When the aqueous oxidation of the Si-Ge bond of SiH2(OH)-Ge(GeH3)3 (a cluster model of SiGe) by HO2⁻ (3 further explicit waters, etchant at 1 mol/L, multistep oxidation) is calculated with PBE0-D3(BJ)/SMD//B3LYP-D4 (remark: this method missed its lab check), the ΔG(separated reactants → reactant complex) at 25 °C is -11.0 kJ/mol, the ΔG‡(TS1) vs. separated reactants (Si–O formation, 25 °C) is 23.9 kJ/mol, the Gibbs free energy of the intermediate (adduct) relative to the separated reactants at 25 °C is -5.7 kJ/mol, the G_rel of TS2 (Ge–O formation, Si–Ge and O–O scission, H-transfer, 25 °C, zero at isolated reactants) is 5.2 kJ/mol and the relative Gibbs energy of the post-reaction complex (25 °C, separated reactants as zero) is -426.5 kJ/mol. When the acid-hydrolytic rupture of the Si–N linkage of Si(NH2)(OH)2-N(SiH3)2 (a molecular model of silicon nitride) by H3O⁺ in aqueous media (1 M etchant, 3 more waters treated explicitly, associative channel) is calculated with LC-ωPBE-D3(BJ)/SMD//B3LYP-D4 (remark: this method missed its lab check), the ΔG(separated reactants → reactant complex) at 25 °C is -4.9 kJ/mol, the ΔG‡(TS1) vs. separated reactants (Si–O formation, 25 °C) is 9.6 kJ/mol, the G(first intermediate, adduct) − G(separated reactants) at 25 °C is -1.0 kJ/mol, the ΔG of the second intermediate vs. separated reactants (adduct, 25 °C) is 5.6 kJ/mol, the ΔG‡ for H transfer via TS3 measured from the separated reactants at 25 °C is 26.7 kJ/mol and the ΔG(INT3, adduct) vs. separated reactants at 25 °C is -10.6 kJ/mol. When the wet-etch reaction in which aqueous F⁻ breaks the Si-Si bond of silicon modeled as a Si(OH)F2-SiH3 cluster (1 M etchant, 3 more waters treated explicitly, associative channel) is calculated with r2SCAN-D4/SMD//B3LYP-D4 (remark: this method missed its lab check), the ΔG(separated reactants → reactant complex) at 25 °C is 5.9 kJ/mol, the G(first intermediate, adduct) − G(separated reactants) at 25 °C is -12.0 kJ/mol, the free energy of the second transition state (Si–Si bond breaking) with respect to the isolated reactants at 25 °C is 55.6 kJ/mol, the relative free energy of the bond-cleaved second intermediate bearing a new group on its center (25 °C, sum of isolated reactants set to zero) is 33.8 kJ/mol, the Gibbs free energy of TS3 (2 H transfers) relative to the separated reactants at 25 °C is 33.7 kJ/mol and the relative Gibbs energy of the post-reaction complex (25 °C, separated reactants as zero) is -120.6 kJ/mol. We ran LC-ωPBE-D3(BJ)/SMD//B3LYP-D4 on the wet-etch step in which aqueous NH2OH, reacting through its O, breaks the Sn-O bond of Sn(OH)3-OSn(OH)3 (cluster model for SnO2) (3 additional explicit waters, etchant concentration 1 mol/L, via initial coordination of the entering group to the metal) (remark: this method missed its lab check; includes the metal's uptake of water; the metal may hold too few waters; forms with a further bridge, which can be much lower, were left out) and found that its ΔG(separated reactants → reactant complex) at 25 °C is -84.7 kJ/mol, its ΔG‡(TS1) vs. separated reactants (Sn–O formation, 25 °C) is -51.7 kJ/mol, its G(first intermediate) − G(separated reactants) at 25 °C (intermediate with the bond intact and a new non-water group on the metal) is -63.0 kJ/mol, its Gibbs free energy change from the isolated reactants to the second transition state (involving 2 H transfers) at 25 °C is -64.4 kJ/mol, its relative Gibbs energy ΔG of INT2 (bond uncleaved, incoming non-water group bound to the metal, 25 °C, separated reactants as zero) is -95.4 kJ/mol and its Gibbs free energy of TS3 (2 H transfers) relative to the separated reactants at 25 °C is -45.6 kJ/mol.